Simulation summary

MgO [Fm-3m], Ga on Mg's site next to Ga on Mg's site, in its lowest form at each charge
functional: HSE06
remark: the pair may not be bound; not checked against measurements
transition level above the valence band top at a hydrostatic volume change of -1.5% (0/-2): 6.086 eV
transition level above the valence band top at a hydrostatic volume change of +1.5% (0/-2): 5.819 eV
transition level above the valence band top at -2% biaxial strain in the (001) plane in the most favourable orientation (0/-2): 6.122 eV
transition level above the valence band top at +2% biaxial strain in the (001) plane in the most favourable orientation (0/-2): 5.679 eV
transition level above the valence band top at -1% strain under uniaxial stress along [110] in the most favourable orientation (0/-2): 5.966 eV
transition level above the valence band top at +1% strain under uniaxial stress along [110] in the most favourable orientation (0/-2): 5.832 eV

a-InZnO (In:Zn = 1:2), O atom (bonded to 2 In and 2 Zn at 2.03 to 2.19 Å), defect-free, melt-quenched sample 4
functional: r²SCAN
remark: such values missed their lab check; a learned potential made the glass
quadrupole coupling C_Q of ¹⁷O: -2.48 MHz
field-gradient asymmetry η: 0.45

reconstructed bare monoclinic HfO2(001) with O then replaced by 2 Cl at 0.9 per nm², recoil ejection of Cl from the surface, T = 0 K, cell area A = 1.06 nm², outward recoil ⊥ surface, outermost Cl bound to 1 surface Hf
functional: r²SCAN molecular dynamics
remark: not checked against measurements; the fragment may still share charge with the slab where its flight was stopped
outward kinetic energy left to the Cl once it has escaped (estimated after a recoil of 6.837 eV): 0.34 eV

clean β-Ga2O3(010) surface, Mo atom (bonded to 2 O and 2 Cl, and to 2 O of the surface) of intact adsorbed MoO2Cl2, coverage 0.73 × 10¹⁴ cm⁻²
functional: r²SCAN on r²SCAN+rVV10 geometries
remark: the surface is metastable, as it has a lower form; at best metastable, as a reacted form is lower; less sure, as electrons probably drifted into a level that the hole pulls down
Bader charge of Mo (with the core hole, counting its charge): 2.31 e
adsorbate's gain of Bader electrons with the core hole (which overstates the charge transfer): 0.67

reaction Al(CH3CH(CH2)CH3)Cl2* → Al(CH3CH(CH2)CH3)Cl* + Cl* on Al-terminated D023-ZrAl3(110)
functional: r²SCAN+rVV10//rev-vdW-DF2
remark: this method puts whole depositions too far uphill
reaction energy (each species adsorbed separately): 0.01 eV

2H-MoTe2, tantalum at an interstitial site
functional: HSE06
remark: a lower state may be missing; this method missed its lab check
highest stable charge: 1 e
lowest stable charge: -1 e

bare (111)-oriented aluminum surface, ordered monolayer of the phosphonic acid C10H6F17O3P (R-PO(OH)2 → RPO3H* + ½ H2, R = 1H,1H,2H,2H-perfluorodecyl), 3.63 molecules per square nanometre, with 1 in the computational cell
functional: BEEF-vdW on rev-vdW-DF2 geometries
remark: not checked against measurements; a thicker slab binds a little more weakly
reaction energy per molecule (from the uncoated surface and the gas, negative if favourable): -2.90 eV

V_C near the interface of SiO2 on the 4H polytype of SiC, (1-100) face, at a depth of 2.0 Å in the 4H-SiC from interface 1, site bound to 4 Si
functional: r²SCAN
remark: one site in one model; shallow levels aren't counted; the defect moves or rebonds away from this site; includes a wider rearrangement of the stack
stable charge with the Fermi level at the VBM of 4H-SiC: 2 e
stable charge with the Fermi level at the CBM of 4H-SiC: -2 e

w-AlN, germanium–germanium defect pair (Ge(Al)–Ge(Al)), charge -1, spin 1/2, about Cs symmetry, nucleus: Ge with 3 N at 2.02 to 2.04 Å, part of the defect, 2.81 Å from the atom with the most spin
functional: HSE06
remark: this charge is never the stable one; the isotropic part lacks core polarization
isotropic ⁷³Ge hyperfine coupling a: -97.8 MHz
axial ⁷³Ge hyperfine coupling b (A∥ = a + 2b): -4.50 MHz

inward hopping of P at the Si termination of IrSi(011), in the b < a < c setting, P surface density 1.3 atoms/nm², from the most stable site in the top 2.15 Å to the most stable site 2.15 to 4.3 Å below the surface
functional: BEEF-vdW on rescaled rev-vdW-DF2 geometries
remark: not checked against measurements; a host atom moved far off its site; metastable, as a structure with a displaced host atom lies over 1 eV lower; a whole plane shifted sideways, so it may depend on the slab's size; the saddle leads to a state with a displaced host atom; not the effective barrier, as the route passes a lower minimum that would trap the atom
energy of the saddle point relative to the starting site (without zero-point energy): 1.53 eV

gaseous Mg(SiH3)2, name: bis(silyl)magnesium
functional: binary-encounter-Bethe (BEB) theory on G0W0 levels//ωB97X-D3(BJ)
remark: not checked against measurements
total electron-impact ionization cross section at 10 eV: 0.410 Å²
total electron-impact ionization cross section at 12 eV: 1.39 Å²
total electron-impact ionization cross section at 15 eV: 4.12 Å²
total electron-impact ionization cross section at 20 eV: 7.79 Å²
total electron-impact ionization cross section at 30 eV: 11.8 Å²
total electron-impact ionization cross section at 50 eV: 13.6 Å²

zinc-blende InP, tantalum atom occupying an indium lattice site, spin-polarized, total moment 0 μB at charge state +2 and 1 μB at charge state +1
functional: r²SCAN
remark: such values missed their lab check
relaxation energy (charge +2, from the geometry of charge +1): 0.13 eV
Huang Rhys factor (charge +2, from the geometry of charge +1): 5.7
effective phonon energy (charge +2, along the +2/+1 configuration coordinate): 20 meV
relaxation energy (charge +1, from the geometry of charge +2): 0.13 eV
Huang Rhys factor (charge +1, from the geometry of charge +2): 5.6
effective phonon energy (charge +1, along the +2/+1 configuration coordinate): 20 meV